First-principles data

Zr$_{6}$CO$_{2}$ (10$\bar{1}$0) (P$\bar{3}$1m, No. 162), film thickness 14.6 Å | r2SCAN+rVV10 | workfunction 3.18 eV
intermetallic CaZnAl (100) (Imm2, No. 44), film thickness 4.5 Å | r2SCAN+D4 | workfunction 3.42 eV
CoNi2Cu5 (R3m), (11-20) surface, 5.0 Å film | DFT (PBEsol) | workfunction 4.54 eV
YRhPO (100) (P4/nmm, No. 129), film thickness 7.8 Å | r2SCAN meta-GGA | workfunction 4.05 eV
Ta2W, (001) film, about 10 Å thick, with Ti for the outermost Ta | r2SCAN meta-GGA | workfunction 3.24 eV
intermetallic VPd$_{2}$Cu, (110)-oriented slab, film thickness ~8 Å | HSE06 hybrid DFT | workfunction 4.53 eV
intermetallic Y$_{2}$HfRh$_{2}$ (100) (P4/mbm, No. 127), film thickness 6.9 Å | r2SCAN meta-GGA | workfunction 3.32 eV
La3In2Ge (P-3m1), (10-10) surface, 9.3 Å film | r2SCAN meta-GGA | workfunction 3.05 eV
scandium iridium arsenide (Sc$_{6}$IrAs$_{2}$) (P$\bar{6}$2m, No. 189), (10$\bar{1}$0)-oriented surface, film thickness 6.3 Å | DFT-LDA | workfunction 2.70 eV
strontium iridium nickel antimonide (SrIrNiSb$_{2}$) (P4/nmm, No. 129), (100)-oriented surface, film thickness 13.6 Å | r2SCAN meta-GGA | workfunction 3.99 eV
intermetallic Mg$_{2}$Rh (110) (I4/mmm, No. 139), film thickness 11.2 Å | rVV10 | workfunction 4.22 eV
Ba$_{2}$CuP$_{2}$O$_{8}$ (001) (C2/m, No. 12), film thickness 19.8 Å | vdW-DF-cx (remark: not the ground state; doubtful) | workfunction 4.49 eV
intermetallic Sc$_{2}$AgGa$_{2}$ (010) (C2/m, No. 12), film thickness 6.3 Å | DFT (PBEsol) | workfunction 4.09 eV
lanthanum titanium antimonide (LaTiSb$_{2}$) (P4/nmm, No. 129), (100)-oriented surface, film thickness 12.7 Å | DFT (PBEsol) | workfunction 3.73 eV
indium gold cobalt antimonide (In$_{2}$AuCoSb$_{2}$) (R$\bar{3}$m, No. 166), (11$\bar{2}$0)-oriented surface, film thickness 4.4 Å | r2SCAN+rVV10 | workfunction 4.44 eV
CeAgPb (P63mc), (10-10) surface, 4.2 Å film | DFT (PBEsol) | workfunction 4.14 eV
intermetallic Hf$_{2}$Ni$_{2}$Sn (100) (P4$_{2}$/mnm, No. 136), film thickness 14.0 Å | DFT (PBEsol) | workfunction 3.90 eV
intermetallic TaNiGa (100) (I4mm, No. 107), film thickness 11.4 Å | DFT (PBEsol) | workfunction 4.22 eV
MgY2Rh3 (P-3m1), (10-10) surface, 12.1 Å film | r2SCAN meta-GGA | workfunction 3.51 eV
intermetallic TaIrZn$_{2}$ (100) (I$\bar{4}$m2, No. 119), film thickness 6.3 Å | r2SCAN+D3(BJ)+SOC | workfunction 4.67 eV
intermetallic IrNiCu$_{2}$ (110) (P4mm, No. 99), film thickness 7.4 Å | HSE06 hybrid DFT | workfunction 4.76 eV
BaFe2Si2 (I4/mmm), (101) surface, 11.4 Å film | BEEF-vdW | workfunction 4.16 eV
chromium silicide (Cr$_{3}$Si$_{4}$) (I4/mmm, No. 139), (110)-oriented surface, film thickness 4.3 Å | r2SCAN meta-GGA | workfunction 4.51 eV
niobium ruthenium germanide (NbRu$_{3}$Ge$_{2}$) (P4/mmm, No. 123), (110)-oriented surface, film thickness 8.5 Å | HSE06 hybrid DFT | workfunction 4.48 eV